DFT results

We ran r²SCAN on Ti4Cu3 (space group P6/mmm) and found that its volume is 14.4 Å³/atom.
We ran HSE06 on β-PtO$_2$ (space group Pnnm) and found that its calculated least direct gap is 2.18 eV.